Calculations on monoclinic Ba6PtAg3 [P21/c, monoclinic] with DFT-r2SCAN yield a Ba–Pt nearest-neighbor distance of 3.09 angstrom and a Ba–Ag nearest-neighbor distance of 3.29 angstrom.
Calculations on NpNbO4 [C2/c] with DFT-r2SCAN yield a Nb–O nearest-neighbor distance of 1.87 angstrom and a Np–O nearest-neighbor distance of 2.40 angstrom.
Calculations on rhombohedral CeAlCO [R-3m, rhombohedral] with DFT-r2SCAN yield an Al–O nearest-neighbor distance of 1.81 angstrom, an Al–C nearest-neighbor distance of 2.16 angstrom, a Ce–O nearest-neighbor distance of 2.35 angstrom and a Ce–C nearest-neighbor distance of 2.67 angstrom.
With DFT-r2SCAN, we obtain for monoclinic PdZr2S4 [Cm, monoclinic] a Pd–S nearest-neighbor distance of 2.36 angstrom and a Zr–S nearest-neighbor distance of 2.51 angstrom.
With r2SCAN+rVV10, we obtain for monoclinic TlZnSbSe3 [P21/m, monoclinic] a Zn–Se nearest-neighbor distance of 2.47 angstrom, a Sb–Se nearest-neighbor distance of 2.64 angstrom and a Tl–Se nearest-neighbor distance of 3.21 angstrom.
With DFT-r2SCAN, we obtain for cubic AuGaAl [F-43m, cubic] an Au–Al nearest-neighbor distance of 2.61 angstrom and an Au–Ga nearest-neighbor distance of 2.61 angstrom.
Calculations on tetragonal CaPt4Sn2 [P42/mnm, tetragonal] with DFT-r2SCAN yield a Pt–Sn nearest-neighbor distance of 2.64 angstrom and a Ca–Sn nearest-neighbor distance of 3.15 angstrom.
With r2SCAN+rVV10, we obtain for monoclinic CsMnP2Se7 [C2, monoclinic] a P–Se nearest-neighbor distance of 2.17 angstrom, a Mn–Se nearest-neighbor distance of 2.54 angstrom and a Cs–Se nearest-neighbor distance of 3.57 angstrom.
Calculations on hexagonal Tm3Co11B4 [P6/mmm, hexagonal] with DFT-r2SCAN yield a Co–B nearest-neighbor distance of 2.03 angstrom, a dNN(Co–Co) of 2.40 angstrom and a Tm–Co nearest-neighbor distance of 2.86 angstrom.
With r2SCAN+rVV10, we obtain for Li2PtBr6 [P-31m] a Pt–Br nearest-neighbor distance of 2.49 angstrom and a Li–Br nearest-neighbor distance of 2.67 angstrom.
With DFT-r2SCAN, we obtain for tetragonal Sc3Co2Pt [P4/mmm, tetragonal] a Sc–Co nearest-neighbor distance of 2.71 angstrom and a Sc–Pt nearest-neighbor distance of 2.82 angstrom.
Calculations on Ag3CuF6 [P21/c] with r2SCAN+U yield a Cu–F nearest-neighbor distance of 1.88 angstrom and an Ag–F nearest-neighbor distance of 2.10 angstrom.
Calculations on hexagonal Y4P3Te [P63/mmc, hexagonal] with DFT-r2SCAN yield an Y–P nearest-neighbor distance of 2.76 angstrom and an Y–Te nearest-neighbor distance of 3.15 angstrom.
With DFT-r2SCAN, we obtain for cubic Cu3TiSe4 [P-43m, cubic] a Ti–Se nearest-neighbor distance of 2.41 angstrom and a Cu–Se nearest-neighbor distance of 2.43 angstrom.
Calculations on orthorhombic Sr3GaN3 [Pnma, orthorhombic] with DFT-r2SCAN yield a Ga–N nearest-neighbor distance of 1.96 angstrom and a Sr–N nearest-neighbor distance of 2.50 angstrom.
With r2SCAN+rVV10, we obtain for Cs2LiGaCl6 [P-3m1] a Ga–Cl nearest-neighbor distance of 2.38 angstrom, a Li–Cl nearest-neighbor distance of 2.51 angstrom and a Cs–Cl nearest-neighbor distance of 3.57 angstrom.
Calculations on hexagonal Nb2V3Pt [P63/mmc, hexagonal] with DFT-r2SCAN yield a dNN(V–V) of 2.39 angstrom, a V–Pt nearest-neighbor distance of 2.60 angstrom and a Nb–Pt nearest-neighbor distance of 2.93 angstrom.
With DFT-r2SCAN, we obtain for orthorhombic YRuZn [Pnma, orthorhombic] a Ru–Zn nearest-neighbor distance of 2.57 angstrom and an Y–Ru nearest-neighbor distance of 2.91 angstrom.
Calculations on Zr2Mn3Ga [P63/mmc] with DFT-r2SCAN yield a dNN(Mn–Mn) of 2.60 angstrom, a Mn–Ga nearest-neighbor distance of 2.61 angstrom and a Zr–Mn nearest-neighbor distance of 2.95 angstrom.
With r2SCAN+U+rVV10, we obtain for monoclinic CrSn2F6 [C2/c, monoclinic] a Cr–F nearest-neighbor distance of 1.96 angstrom and a Sn–F nearest-neighbor distance of 2.09 angstrom.
Calculations on tetragonal ScIrAl5 [P4/mmm, tetragonal] with DFT-r2SCAN yield an Ir–Al nearest-neighbor distance of 2.51 angstrom, a dNN(Al–Al) of 2.71 angstrom and a Sc–Al nearest-neighbor distance of 2.90 angstrom.
Calculations on cubic Pt2CuZn [Fm-3m, cubic] with DFT-r2SCAN yield a Pt–Cu nearest-neighbor distance of 2.61 angstrom and a Pt–Zn nearest-neighbor distance of 2.61 angstrom.
With DFT-r2SCAN, we obtain for tetragonal CaCo4Sn2Ge4 [I-42m, tetragonal] a Co–Ge nearest-neighbor distance of 2.29 angstrom, a Co–Sn nearest-neighbor distance of 2.57 angstrom and a Ca–Ge nearest-neighbor distance of 3.02 angstrom.
Calculations on triclinic La4NiFe3O12 [P-1, triclinic] with r2SCAN+U yield a Fe–O nearest-neighbor distance of 1.95 angstrom, a Ni–O nearest-neighbor distance of 2.00 angstrom and a La–O nearest-neighbor distance of 2.40 angstrom.
With DFT-r2SCAN, we obtain for Y5MgRu4 [P4/mmm] an Y–Ru nearest-neighbor distance of 2.87 angstrom and a dNN(Mg–Mg) of 3.42 angstrom.
With r2SCAN+rVV10, we obtain for orthorhombic Y7PdSe5 [Cmcm, orthorhombic] an Y–Se nearest-neighbor distance of 2.79 angstrom and an Y–Pd nearest-neighbor distance of 2.89 angstrom.
With DFT-r2SCAN, we obtain for hexagonal SnV3S6 [P63/mcm, hexagonal] a V–S nearest-neighbor distance of 2.37 angstrom and a Sn–S nearest-neighbor distance of 2.84 angstrom.
With r2SCAN+rVV10, we obtain for rhombohedral Y3Ag3TiSe8 [R-3m, rhombohedral] a Ti–Se nearest-neighbor distance of 2.62 angstrom, an Y–Se nearest-neighbor distance of 2.84 angstrom and an Ag–Se nearest-neighbor distance of 2.85 angstrom.
With DFT-r2SCAN, we obtain for tetragonal La2Pd4ZnAl3 [P-4m2, tetragonal] a Pd–Al nearest-neighbor distance of 2.51 angstrom, a Pd–Zn nearest-neighbor distance of 2.57 angstrom and a La–Zn nearest-neighbor distance of 3.34 angstrom.
Calculations on Sr2AgGe [Fm-3m] with DFT-r2SCAN yield a Sr–Ag nearest-neighbor distance of 3.33 angstrom and a Sr–Ge nearest-neighbor distance of 3.33 angstrom.
Calculations on orthorhombic Cs2Te5 [Cmcm, orthorhombic] with r2SCAN+rVV10 yield a dNN(Te–Te) of 2.77 angstrom and a Cs–Te nearest-neighbor distance of 3.86 angstrom.
With DFT-r2SCAN, we obtain for rhombohedral Ge(SO4)2 [R3, rhombohedral] a S–O nearest-neighbor distance of 1.41 angstrom and a Ge–O nearest-neighbor distance of 1.85 angstrom.